formula & space group & system & theory & remark & VBM depth below vacuum [eV] \\
\hline
Cu2SiS3(010) surface & Fdd2, No. 43 & d_slab = 5.5 Å & hybrid DFT (HSE06) & - & 6.06 \\
MgAg2SiS4 & I-42m & (100) surface, 11.0 Å film & hybrid DFT (HSE06) & - & 6.96 \\
RbNa2Bi(110) surface & Fm-3m, No. 225 & d_slab = 11.3 Å & DFT-PBEsol & - & 2.74 \\
Mg3V2O8 (magnesium orthovanadate) & R-3m, No. 166 & (0001) surface, d_slab = 4.6 Å & DFT (r2SCAN) & - & 4.07 \\
Sc2In3N5 & R3m & (11-20) surface, 7.0 Å film & r2SCAN+D3(BJ)-ATM+SOC & - & 4.63 \\
ordered PbS0.75Se0.25(001) surface & P21/m, No. 11 & d_slab = 11.9 Å & MS0 & - & 4.52 \\
Na2TlAs & P21/m & (010) surface, 4.5 Å film & HISS+SOC & - & 3.00 \\
InGa3TeSe3 & Cm & sheet, 2 layers & HSE06+D3 & doubtful & 5.83 \\
RhSbO4(100) surface & I41md, No. 109 & d_slab = 9.8 Å & hybrid DFT (HSE06) & - & 6.93 \\
ordered Cs0.5Rb0.5YSe2(11-20) surface & P-6m2, No. 187 & d_slab = 4.2 Å & N12-SX & - & 5.43 \\
In3P2As(100) surface & Pmn21, No. 31 & d_slab = 6.3 Å & DFT-PBEsol & - & 5.12 \\
La2GeI2 & R-3m, No. 166 & 2D sheet, thickness of 2 layers & rVV10 & - & 4.95 \\
MnCr2WO8(010) surface & Cmmm, No. 65 & d_slab = 9.6 Å & hybrid DFT (HSE06) & not the ground state & 6.85 \\
SrWGaO5(010) surface & C2/c, No. 15 & d_slab = 9.1 Å & hybrid DFT (HSE06) & - & 6.09 \\
TeO3 (tellurium trioxide) & - & 2D sheet & DFT-PBEsol & - & 9.21 \\
ZrSnS4 & Pmn21, No. 31 & 2D sheet, thickness of 2 layers & DFT (LDA) & - & 6.71 \\
Pt2S3Se & P21/m & sheet, 1 layer & rev-vdW-DF2 & - & 6.27 \\
Hf3PtSe8 & C2/m & sheet, 1 layer & r2SCAN+D3(BJ)-ATM & - & 5.66 \\
FrLuSe2(11-20) surface & R-3m, No. 166 & d_slab = 8.2 Å & DFT-PBEsol & - & 4.20 \\
SnAt2 & P63mc, No. 186 & 2D sheet, number of layers: 1 & hybrid DFT (HSE06) & - & 5.83 \\
TaVMo2O11 & R3m, No. 160 & 2D sheet, number of layers: 1 & r2SCAN+D3(BJ) & doubtful & 9.11 \\
SrW2O6(010) surface & C2/m, No. 12 & d_slab = 4.4 Å & hybrid DFT (HSE06) & - & 7.10 \\
Cd3S2Te(11-20) surface & P3m1, No. 156 & d_slab = 8.5 Å & r2SCAN+rVV10 & - & 5.86 \\
YAgSe2(11-20) surface & P-3m1, No. 164 & d_slab = 4.0 Å & hybrid DFT (HSE06) & - & 5.96 \\
Zr2TiS3Se3 & - & 2D sheet & HISS & - & 6.62 \\
MgPb2SnSe4(010) surface & C2/m, No. 12 & d_slab = 8.3 Å & hybrid DFT (HSE06) & - & 4.96 \\
CdI2 (cadmium iodide) & - & Vac_Cd⁰ defect in a sheet, 36-atom supercell & r2SCAN+rVV10 & - & 6.66 \\
InAlSe3 & R3m, No. 160 & 2D sheet, number of layers: 1 & HSE06+D3(BJ) & doubtful & 6.82 \\
Cu2CrS4 & I-42m, No. 121 & 2D sheet, thickness of 2 layers & r2SCAN+rVV10 & - & 5.60 \\
Ca2GaGeAs(010) surface & P21/m, No. 11 & d_slab = 4.1 Å & HSE12 & - & 3.10 \\
Pb3Sn2S3Se2(110) surface & I4mm, No. 107 & d_slab = 11.8 Å & DFT (LDA) & - & 4.73 \\
VTeI & P21/m, No. 11 & 2D sheet, thickness of 2 layers & r2SCAN+D3(BJ) & - & 5.29 \\